orthorhombic intermetallic Ru2IrNi (No. 25) was studied in r²SCAN, where its average volume per atom equals 13 Å³ per atom. tetragonal NaIn3P2Se2 (No. 115) was studied in HSE06, where its lattice parameter a equals 4.188 Å, its lattice parameter c equals 12.84 Å, its density ρ equals 4.329 g/cm^3 and its avg. NN distance rNN equals 2.605 Å. zinc-blende CdS (F-43m) (+2.4% uniaxial strain along [111], other dimensions held) was studied in r2SCAN+D4, where its computed minimum direct band gap equals 1.450 eV. Measurements on unstrained CdS (zincblende, F-43m) find a band gap of 2.4 eV (300 K, direct). cubic CsK3AuCl3 (cesium potassium gold chloride) (No. 221) was studied in LDA, where its formation energy per atom equals -1.6 eV per atom.